compound & symmetry & system & functional & result \\
\hline
PbTiO3 & Amm2 & - & GW (G0W0 from LDA) & theoretical minimum direct band gap 3.754 eV \\
TaZrN2 & P3m1 & at 1.5 GPa & optB88-vdW & N(E) within ~0.2 eV of EF 0.732 states/eV per atom; avg. Fermi velocity vF 2.852 10⁵ m/s \\
Tl2Cr3TaO8 & R-3m & - & DFT-r2SCAN & maximum local spin moment 3.060 Bohr magnetons \\
Fe2WMoO8 & P2 & -1.6% biaxial strain in the (010) plane & DFT-PBE & N(E) within ~0.4 eV of EF 0.473 states/eV per atom; spin polarization near EF -99.39 %; maximum local spin moment 3.610 Bohr magnetons; elastic strain energy 4.452 meV atom⁻¹; mean in-plane stress σ∥ (positive = tensile) -3.858 GPa \\